* ZnY2Pd3 [P4/mmm, No. 123], -2% isotropic strain within the (001) plane: SG4 (remark: doubtful: the k-mesh, or the interpolation on it, may be too coarse) density of states within about 0.2 eV of the Fermi level 0.539 states/eV per atom, energy relative to the unstrained cell 4.645 meV/atom, mean in-plane stress, positive in tension -1.224 GPa
* Mg2Sc2Ta [I4/mmm, No. 139]: PBEsol density of states within about 0.2 eV of the Fermi level 1.023 states/eV per atom
* Heusler MnCo2Si [Fm-3m], -1.6% biaxial strain in the (001) plane: PBEsol density of states within about 0.2 eV of the Fermi level 0.313 states/eV per atom, mean Fermi velocity 4.988 10⁵ m/s, spin polarisation near the Fermi level 88.74 %, largest spin moment on one atom 2.919 μB, energy relative to the unstrained cell 5.435 meV/atom, mean in-plane stress, positive in tension -5.205 GPa; vs experiment: unstrained MnCo2Si (Heusler, Fm-3m): ordered moment = 3.57 μB (for Mn)
* Sn2MnReO6 [Fm-3m, No. 225]: r2SCAN-L (remark: doubtful) density of states within about 0.2 eV of the Fermi level 0.387 states/eV per atom, spin polarisation near the Fermi level -17.69 %, largest spin moment on one atom 3.137 μB
* Sn2TeSe6 [P-31m], on the lattice of Sn2TeS6: LDA density of states within about 0.2 eV of the Fermi level 0.090 states/eV per atom
* Hf2NbSe2Te4 [P3m1, No. 156]: LDA+SOC density of states within about 0.2 eV of the Fermi level 0.435 states/eV per atom
* Y2VCo2 [Immm, No. 71]: vdW-DF-cx density of states within about 0.2 eV of the Fermi level 1.171 states/eV per atom
* LaY4 [Cmmm, No. 65]: r2SCAN density of states within about 0.2 eV of the Fermi level 1.564 states/eV per atom, shear modulus (Hill average) 22.22 GPa, Young's modulus (Hill average) 55.00 GPa, energy relative to the R-3m structure -10.09 meV/atom, Poisson's ratio (Hill average) 0.238, longitudinal speed of sound in a polycrystal 3.662 km/s
* Ti3Ru2Fe [P4/mmm, No. 123], at p = 12 GPa: PBEsol density of states within about 0.2 eV of the Fermi level 0.329 states/eV per atom
* A15 V3Ge [Pm-3n], +5.4% shear strain between [110] and [001]: LDA+SOC density of states within about 0.2 eV of the Fermi level 1.453 states/eV per atom
* Ni2AuZn [I4/mmm, No. 139], -0.75% isotropic strain within the (001) plane: r2SCAN (remark: doubtful: the average over energy may be far from the value at the Fermi level itself, and can even change the other way) density of states within about 0.2 eV of the Fermi level 0.838 states/eV per atom
* La2Ir3PdSi4 [P-4m2, No. 115]: LDA density of states within about 0.2 eV of the Fermi level 0.614 states/eV per atom